Calculated properties

Task: estimate the r2SCAN+rVV10 result for Ag3CdIn4 (112) [I4/mmm].
Answer: surface energy σ 0.68 J/m²

Q: What does r2SCAN+rVV10 give for Cs2NaSb [R3m]?
A: The ρ_calc is 3.92 g/cm^3 and the cohesive energy per atom is 1.93 eV atom⁻¹.

Q: What does r2SCAN+U give for Cu2Ta3NbO11 [P21]?
A: The E_form is -2.67 eV atom⁻¹.

Task: estimate the strained cells' stresses (r2SCAN+rVV10) result for SrPb4Se5 [I4/m] (temperature: 600, bands: hse06, carriers: electrons, doping: 19).
Answer: longitudinal elastic stiffness given to AMSET 91 GPa

Task: estimate the r2SCAN+D4 result for La2HPO2 [Cmcm].
Answer: calculated electronic band gap 1.21 eV

Task: estimate the HSE06 with spin-orbit coupling where it matters, at 300 K result for Ge3SiS8 [Cc].
Answer: HSE06 hole DOS mass 1.82 mₑ

Q: What does Boltzmann equation in r2SCAN give for BaSr3In5Ga3Ge15 [R3] (temperature: 300)?
A: The directionally averaged lattice thermal conductivity κL at room temperature from the r2SCAN phonon BTE is 0.41 W/m-K, the lattice thermal conductivity along the least conductive direction at room temperature (BTE, r2SCAN) is 0.39 W/m-K, the highest-to-lowest directional ratio of lattice thermal conductivity κl at room temperature obtained by solving the BTE with r2SCAN force constants is 1.14, the mean ratio of phonon line width to phonon frequency at room temperature (DFT-BTE, r2SCAN) is 3.66 % and the ratio of coherence conductivity κc to total lattice thermal conductivity κL at room temperature (BTE with the r2SCAN functional) is 52.68 %.

Q: What does r2SCAN+U give for SrW2O6 [Pbcn] (temperature: 300) (remark: without scattering by spins)?
A: The largest eigenvalue of κ_lat (r2SCAN+U, phonon BTE, T = 300 K) is 5.98 W/m-K, the orientation-averaged κph at room temperature with all elements monoisotopic (Boltzmann transport, r2SCAN with a Hubbard U correction) is 4.37 W/m-K, the a-axis lattice thermal conductivity κ_lat at room temperature (r2SCAN+U, phonon BTE) is 3.20 W/m-K, the lattice contribution to the thermal conductivity along b at room temperature (Peierls–Boltzmann equation, r2SCAN with a Hubbard U correction) is 3.82 W/m-K and the lattice thermal conductivity along the c axis at room temperature (BTE, r2SCAN+U) is 5.98 W/m-K.

Q: What does full matrix elements in PBEsol, on HSE06's bands give for InAl3Sb4 [P-43m]?
A: The electron mobility μe (full matrix elements) is 690 cm²/(V s).

Q: What does r2SCAN+rVV10 give for Li3LuAt6 [C2]?
A: The E_form is -1.16 eV atom⁻¹.

Task: estimate the DFT (r2SCAN) result for the (30-31) surface of Cr4C3N [P-6m2] (no spin).
Answer: surface energy σ 3.50 J/m²

Q: What does DFT (r2SCAN) give for CaAl3 (11-23) [P63/mmc]?
A: The surface energy σ is 0.94 J/m².